an isolated pair of neutral Nb and In atoms (lowest electronic state found) was studied in scalar-relativistic r2SCAN, where its highest occupied orbital energy (1.4 Å apart) equals -3.89 eV, its highest occupied orbital energy (1.5 Å apart) equals -3.86 eV, its highest occupied orbital energy (1.6 Å apart) equals -4.08 eV, its highest occupied orbital energy (1.8 Å apart) equals -4.20 eV, its highest occupied orbital energy (2 Å apart) equals -4.07 eV and its highest occupied orbital energy (2.2 Å apart) equals -3.83 eV.

The etch step (*O)3SiF + H2O(g) + H2O(g) → (*O)2SiF(OH) + *OH + H2O(g) (H2O breaking the Si-O back bond, with a second H2O as the proton's relay) on amorphous SiO$_2$ surface bearing 4.1 OH per square nanometer (attack on the 1.61 Å bond of the Si with pre-reaction bonds to F (1.58 Å) and O (1.60, 1.61, 1.63 Å), in a cell of 1.45 nm²) was studied in transition-state theory on RPBE//r2SCAN+rVV10 (remark: r2SCAN+rVV10 missed its lab check on barriers; a higher saddle may lie on the way; one patch of a glass that a learned potential made; one site of one small amorphous model; other bonds change too; the reference surface relaxed to a lower form; the surface is metastable, as it has a lower form), where its log10 of the rate constant of crossing the barrier in s⁻¹ (from the adsorbed state, 25 °C) equals -4.3, its log10 of the rate constant of crossing the barrier in s⁻¹ (from the adsorbed state, 250 °C) equals 1.6 and its log10 of the rate constant of crossing the barrier in s⁻¹ (from the adsorbed state, 600 °C) equals 4.6.

Within RPBE, a single Co adatom on the Ru(0001) surface whose outermost layer is one-quarter Ta (remark: the same calculation in r2SCAN+rVV10 missed its lab check on metal adatoms; the added element's arrangement is assumed) is found to have an adsorption energy from the free atom (negative if bound) of -3.839 eV.

initially bare wurtzite ZnO(10-10), after adsorbing 8.9 HBr per nm² (1.34 nm² cell) was studied in r2SCAN+rVV10 (remark: a rebuilt layer, which a real surface needn't reach; from a provisional projection), where its mean ICOHP of the intact back bonds to O before the modification (surface Zn bonded to 1 Br of the added atoms) equals -2.41 eV and its mean ICOHP of the intact back bonds to O after the modification (surface Zn bonded to 1 Br of the added atoms) equals -1.80 eV.

Within r²SCAN, vacancy-mediated In diffusion on the C sublattice in cubic diamond (C) (path: the lowest for long-range travel, charge +1) is found to have a migration barrier of 11.01 eV.

Within r²SCAN, Zn at the C position (ZnC) in 4H-SiC (4H, C(h) site, neutral charge state, 2 unpaired electrons) is found to have a distance from Zn to Si (the nearest Si) of 2.13 Å, a stretching force constant between Zn and Si (the nearest Si) of 15.4 eV/Å², a distance from Zn to Si (the 2nd to 4th nearest Si) of 2.17 Å and a stretching force constant between Zn and Si (the 2nd to 4th nearest Si) of 11.3 eV/Å².

Within transition-state theory on rev-vdW-DF2//r2SCAN+rVV10, the etch step Cl2(g) → Cl (held as an anion, near the surface but with no covalent bond to it) + Cl (on the site's own Si and its neighbour Si), with the surface's Si-Si parted (the first reaction of Cl2 near the Si-Si back bond of (*Si)2(*SiCl)SiCl) on Si(100) 2×1 with both atoms of every dimer bearing one Cl (surface area of 1.18 nm² per cell) (remark: r2SCAN+rVV10 missed its lab check on barriers; another bond may react more easily) is found to have a log10 of the rate of crossing the barrier in s⁻¹ (from the gas at 1 Torr, per free site, 25 °C) of -5.0, a log10 of the rate of crossing the barrier in s⁻¹ (from the gas at 1 Torr, per free site, 250 °C) of -1.8, a log10 of the rate of crossing the barrier in s⁻¹ (from the gas at 1 Torr, per free site, 600 °C) of 0.0, a log10 of the rate constant of crossing the barrier in s⁻¹ (from the adsorbed state, 25 °C) of 2.2 and a log10 of the rate constant of crossing the barrier in s⁻¹ (from the adsorbed state, 250 °C) of 6.2.

Within HSE06, an interstitial N2 molecule in amorphous Ga-Zn oxide (Ga:Zn = 2:1) (at a site beside a void where it rests at charge 0 as an N2 molecule, with N bonded to no metal, and N bonded to no metal, Fermi level at the conduction band minimum, against N2 gas) (remark: a learned potential made the glass; not checked against measurements; without dispersion; one site in one model) is found to have a formation energy (charge 0) of 0.54 eV.

C on Si's site near the interface of nitrided SiO2 on 4H-SiC(11-20) (0.9 Å into the 4H-SiC from interface 2, at a site bonded to 1 C + 2 N + 1 O) was studied in TASK (remark: one site in one model; shallow levels aren't counted), where its stable charge across the gap of 4H-SiC equals 0.00 e.

Within r2SCAN+rVV10, substitutional Cr on the Se site in freestanding 2H-WSe$_2$ monolayer (remark: not checked against measurements) is found to have a formation energy when neutral (from bcc Cr and solid Se) of 3.94 eV.

yttrium-doped ZrO$_2$, monoclinic P21/c polymorph, 6.25% cation-site substitution, 1.56% of O sites vacant as compensation (polar-phase (001) in-plane lattice, ε$_∥$ = 0%, this phase in its lowest-energy epitaxial orientation, single quasirandom Zr$_{30}$Y$_2$O$_{63}$ supercell) was studied in r2SCAN+rVV10, where its mean Bader charge of Y equals 2.24 e, its mean Bader charge of Zr equals 2.68 e and its mean Bader charge of O equals -1.34 e.

Within PBEsol ΔSCF on r2SCAN geometries, Y at the Hf position (YHf) in hafnon (HfSiO$_4$) (charge -1, atom: Hf with 8 O at 2.09 to 2.33 Å, 3.6 Å from the defect) (remark: such values missed their lab check, which had only other elements; the frozen core may make Hf's shifts 10 to 20% too large) is found to have a core-level Hf 4f binding-energy shift (relative to the perfect crystal) of -0.32 eV.

Within scalar-relativistic LDA, the As + Pd system (two neutral atoms in free space) (most stable electronic state found, E = 0 for the dissociated atoms) (remark: not checked against measurements) is found to have an interaction energy (1.3 Å apart) of 36.65 eV, an interaction energy (1.4 Å apart) of 21.16 eV, an interaction energy (1.5 Å apart) of 11.44 eV, an interaction energy (1.6 Å apart) of 5.326 eV, an interaction energy (1.8 Å apart) of -0.778 eV and an interaction energy (2 Å apart) of -2.793 eV.

Within harmonic transition-state theory on r2SCAN+rVV10//rev-vdW-DF2, the reaction Al(C2H5)2(Cp)* → Al(C2H5)(Cp)* + C2H5* on Al-terminated γ-TiAl(110) (remark: the same calculation in rev-vdW-DF2 missed its lab check on barriers; no saddle was found on the path; the slab's lower magnetic state isn't used) is found to have a log10 of the backward rate constant in s⁻¹ (300 °C, per site at unit coverages) of 10.5 and a log10 of the reaction probability per collision from the gas (300 °C) of 0.0.

the reaction CH3O* → HCHO* + H* on Co/Si-terminated CoSi2(110) was studied in r2SCAN+rVV10//rev-vdW-DF2 (remark: not checked against measurements), where its reaction energy (each species adsorbed separately) equals 0.18 eV.

Co at the N position (CoN) in cubic HfN in Fm$\bar{3}$m, no. 225 (rich limits from the elemental reference phases or the onset of spontaneous vacancy formation, neglecting secondary compound phases) was studied in RPBE on r2SCAN geometries (remark: not checked against measurements), where its solution energy (Hf-rich, Co from bulk Co) equals 1.84 eV and its solution energy (N-rich, Co from bulk Co) equals 2.61 eV.

the gas-phase reaction WCl5 + Si(OCH3)(OSiH3)3 → W(CH3O)Cl4 + SiCl(OSiH3)3 (second reactant: a molecular model of a methoxy group; surface modeled: silica) was studied in PW6B95-D3(BJ)//ωB97X-D3(BJ) (remark: not checked against measurements; strong spin-orbit coupling is left out), where its activation enthalpy at 298 K (from separated reactants, doublet path) equals 9.5 kJ/mol.

Within scalar-relativistic Hartree-Fock, the O + Hf system (two neutral atoms in free space) (most stable electronic state found, E = 0 for the dissociated atoms) (remark: not checked against measurements; lacks spin-orbit coupling, which matters here) is found to have an interaction energy (0.8 Å apart) of 144.9 eV, an interaction energy (0.9 Å apart) of 82.19 eV, an interaction energy (1 Å apart) of 46.70 eV, an interaction energy (1.1 Å apart) of 25.68 eV, an interaction energy (1.2 Å apart) of 12.69 eV and an interaction energy (1.3 Å apart) of 4.667 eV.

a free-standing (001) slab of tetragonal (P42/nmc) Hf$_{0.5}$Zr$_{0.5}$O$_2$ with 2 cation layers (indexed using lattice parameters 3.6, 3.6 and 5.2 Å, Hf planes alternating with Zr planes, 2 exchange(s) of type O → 2 F per 26 Å² on each of the two surfaces) was studied in r2SCAN on r2SCAN+rVV10 geometries (remark: not checked against measurements), where its energy of the crystal that it was cut from relative to the bulk monoclinic (P21/c) phase equals 113.7 meV per cation.

A Zn atom (bonded to 4 O; 1.94 Å from the defect) at an O vacancy (charge +2; the missing O was bonded to 2 In and 2 Zn; nearest metals Zn at 1.9 Å, Zn at 2.3 Å, In at 2.3 Å, In at 3.0 Å and Zn at 3.3 Å) in amorphous InGaZnO4 of low density (4.75 g/cm³) was studied in r²SCAN (remark: not checked against measurements; a learned potential made the glass; the structure isn't a minimum in HSE06; includes a lasting rearrangement of the glass; without the cell's charged background, about 0.2 eV higher per unit of positive charge; with the core hole its sign may differ), where its initial-state Zn 1s binding-energy shift (relative to its element's mean in the defect-free film) equals 0.30 eV and its initial-state Zn 1s binding-energy shift (relative to the same atom without the defect) equals 0.16 eV.

Al_Hf in the Ti$_3$AlC(001)/a-HfO$_2$/Ti$_3$AlC(001) stack (in amorphous HfO$_2$, 9.1 Å from the outermost electrode layer at interface 2, site with 7 O nearest neighbours, areal density 7.2×10¹³ cm⁻²) was studied in LAK (remark: one site in one model), where its charge state at the electrode's Fermi level equals -1 e, its number of Bader electrons that the electrode gains from the defect equals -0.15 and its Bader charge of the Al atom equals 2.60 e.

layered hexagonal AlN alloyed with Ca and Ti (8.33% and 8.33% of the cation sublattice, respectively), flat layers imposed (fully relaxed Al$_{40}$Ca$_4$Ti$_4$N$_{48}$ supercell, one special quasi-random structure) was studied in HSE06 on r2SCAN+rVV10 geometries (remark: not checked against measurements), where its highest filled level relative to the wurtzite phase's (aligned at the anions) equals 0.62 eV and its lowest empty level relative to the wurtzite phase's (aligned at the anions) equals 0.04 eV.

Ru at the Hf position (RuHf) in monoclinic HfO$_2$ (charge +2, spin 1, about C1 symmetry, nucleus: Ru with 7 O at 1.85 to 2.13 Å, part of the defect and with the most spin) was studied in r2SCAN on HSE06 geometries, where its net spin on the atom (in its Voronoi cell) equals 1.302 electrons.

Within PBEsol, W-site Ge impurity at the screw dislocation (b = 1/2⟨111⟩) in cubic W in Im$\bar{3}$m, no. 229 (b = 1/2⟨111⟩, line direction ⟨111⟩, defect spacing of 8.2 Å along the line) is found to have a distance from Ge to its nearest atom (in the bulk) of 2.75 Å and a Löwdin charge of Ge (in the bulk) of -0.42 e.